DFT results

At the r²SCAN+rVV10 level, Nb10FeCo (space group I4/mmm) shows a near-Fermi-level density of states (DOS, window half-width ≈ 0.4 eV) of 1.007 states/eV per atom, a spin polarization near the Fermi level of 10.94 %, a highest spin moment of any atom of 2.075 μ_B and a ΔH_mix relative to Nb₅Fe (P4/mmm) and Nb₅Co (P4/mmm) of -22.20 meV per atom.
According to PBEsol+SOC, TiRhCo2 (space group P4/mmm) has a near-Fermi-level density of states (DOS, window half-width ≈ 0.4 eV) of 1.327 states/eV per atom.
At the r²SCAN+D3(BJ)+SOC level, VSSe (space group P3m1) shows a near-Fermi-level density of states (DOS, window half-width ≈ 0.4 eV) of 0.249 states/eV per atom, a highest spin moment of any atom of 1.066 μ_B and a max. abs. orbital moment on a single atom of 0.009 μ_B.
At the DFT (LDA) level, VRuCoPt (space group P1̄) shows a near-Fermi-level density of states (DOS, window half-width ≈ 0.4 eV) of 0.899 states/eV per atom.
According to v2-sregTM, Zn₂Ga₂Sn₂Bi₅Sb (space group C2) has a near-Fermi-level density of states (DOS, window half-width ≈ 0.4 eV) of 0.160 states/eV per atom.
According to SOGGA, Lu₁₀CuAu (space group I4/mmm) (+1.2% uniaxial strain along [001]) has a near-Fermi-level density of states (DOS, window half-width ≈ 0.4 eV) of 1.244 states/eV per atom, a strain energy of 0.517 meV per atom and a σ_uniaxial (tensile > 0) of 0.687 GPa.
According to WC, Li₃Lu₃Zn₂Ag (space group P6̄2m) has a near-Fermi-level density of states (DOS, window half-width ≈ 0.4 eV) of 0.838 states/eV per atom.
According to r²SCAN+rVV10+SOC, HfTiWCu (space group Imm2) has a near-Fermi-level density of states (DOS, window half-width ≈ 0.4 eV) of 0.719 states/eV per atom.
According to HSE06+D3(BJ), 1T-TaSe₂ has a near-Fermi-level density of states (DOS, window half-width ≈ 0.4 eV) of 0.384 states/eV per atom.
At the DFT-PBEsol level, Li3InMn4Sn4 (space group I4mm) shows a near-Fermi-level density of states (DOS, window half-width ≈ 0.4 eV) of 0.609 states/eV per atom, a spin polarization near the Fermi level of -26.55 %, a highest Γ-point phonon frequency of the simulation cell of 333.7 1/cm and a highest spin moment of any atom of 2.550 μ_B.
At the vdW-DF-cx level, Zr6Mn2FeRh3 (space group Cmmm) shows a near-Fermi-level density of states (DOS, window half-width ≈ 0.4 eV) of 0.682 states/eV per atom.
At the DFT (LDA) level, Ir2ZnAl (space group I4/mmm) shows a near-Fermi-level density of states (DOS, window half-width ≈ 0.4 eV) of 0.327 states/eV per atom.